{"compound": "NaRhZrO4", "space_group": "Imma", "method": "DFT-r2SCAN", "heat of formation [eV atom⁻¹]": -2.27}
{"compound": "HfxNp1−xN (x = 0.5)", "space_group": "Fm-3m", "system": "random substitutional alloy", "method": "DFT-r2SCAN", "heat of formation [eV atom⁻¹]": -1.72}
{"compound": "InAlP2", "space_group": "I-42d", "method": "DFT-r2SCAN", "heat of formation [eV atom⁻¹]": -0.56}
{"compound": "filled skutterudite LaRu4P12", "method": "DFT-r2SCAN", "heat of formation [eV atom⁻¹]": -0.77}
{"compound": "MnNb3S6", "space_group": "P6_322", "method": "DFT-r2SCAN", "heat of formation [eV atom⁻¹]": -1.32}
{"compound": "Ca4TiN4", "space_group": "P-1", "method": "DFT-r2SCAN", "heat of formation [eV atom⁻¹]": -1.35}
{"compound": "TixTa1−xFe2 (x = 0.5)", "space_group": "P6_3/mmc", "system": "random substitutional alloy", "method": "DFT-r2SCAN", "heat of formation [eV atom⁻¹]": -0.14}
{"compound": "MgV4O8", "space_group": "C2", "method": "r²SCAN+U", "heat of formation [eV atom⁻¹]": -2.52}
{"compound": "In2Sn2S5", "space_group": "C2/m", "method": "r²SCAN+rVV10", "heat of formation [eV atom⁻¹]": -0.58}
{"compound": "AgxCu1−xInSe2 (x = 0.75)", "space_group": "I-42d", "system": "random substitutional alloy", "method": "r²SCAN+rVV10", "heat of formation [eV atom⁻¹]": -0.50}
{"compound": "La7Mo7O30", "space_group": "R-3", "method": "r²SCAN+U", "heat of formation [eV atom⁻¹]": -2.84}
{"compound": "AgCu2SbS4", "space_group": "I-42m", "method": "DFT-r2SCAN", "heat of formation [eV atom⁻¹]": -0.26}
{"compound": "BaCu2SnSe4", "space_group": "Ama2", "method": "r²SCAN+rVV10", "heat of formation [eV atom⁻¹]": -0.87}
{"compound": "Al0.25Hf0.75B2", "space_group": "P6/mmm", "system": "random alloy", "method": "DFT-r2SCAN", "heat of formation [eV atom⁻¹]": -0.76}
{"compound": "Mn0.5Co0.5Pt3", "space_group": "Pm-3m", "system": "random alloy", "method": "DFT-r2SCAN", "heat of formation [eV atom⁻¹]": -0.32}
{"compound": "MgxZn1−xSe (x = 0.244)", "space_group": "F-43m", "system": "random substitutional alloy", "method": "r²SCAN+rVV10", "heat of formation [eV atom⁻¹]": -0.97}